Calculated properties

- polar orthorhombic (Pca21) Hf0.5Zr0.5O2 with Ga on 6.25% of the cation sites and compensating vacancies on 1.56% of the O sites, (001) film at -1% biaxial strain, one quasi-random Hf15Zr15Ga2O63 cell, uniform polarization reversal with the polar and spacer layers swapping roles: LDA (remark: the same calculation in r2SCAN+rVV10 missed its lab check; real films switch at far lower fields) theoretical intrinsic coercivity from the steepest slope of the polarization-reversal path, forward 7.7 MV/cm, ideal coercive field from the steepest point of the switching energy profile, backward 5.8 MV/cm
- polar orthorhombic (Pca21) HfO2 with Ti on 18.8% of the cation sites, stress-free, one quasi-random Hf26Ti6O64 cell, uniform polarization reversal through the tetragonal structure: r2SCAN+rVV10 (remark: this method missed its lab check; the tetragonal structure is distorted; real films switch at far lower fields) theoretical intrinsic coercivity from the steepest slope of the polarization-reversal path, forward 17.0 MV/cm, ideal coercive field from the steepest point of the switching energy profile, backward 11.7 MV/cm
- polar orthorhombic (Pca21) ZrO2 with Sc on 6.25% of the cation sites and compensating vacancies on 1.56% of the O sites, stress-free, one quasi-random Zr30Sc2O63 cell, uniform polarization reversal with the polar and spacer layers swapping roles: LDA (remark: the same calculation in r2SCAN+rVV10 missed its lab check; real films switch at far lower fields) theoretical intrinsic coercivity from the steepest slope of the polarization-reversal path, forward 9.6 MV/cm, ideal coercive field from the steepest point of the switching energy profile, backward 7.8 MV/cm
- Pca2₁ ZrO2 with 3.12% Ca on cation sites, compensated by vacancies on 1.56% of O sites, (001) layer under equibiaxial strain of -1%, one Zr31CaO63 special quasi-random cell, domain-wall-free polarization reversal through the tetragonal phase: r2SCAN+rVV10 (remark: this method missed its lab check; real films switch at far lower fields) theoretical intrinsic coercivity from the steepest slope of the polarization-reversal path, forward 8.0 MV/cm, ideal coercive field from the steepest point of the switching energy profile, backward 5.7 MV/cm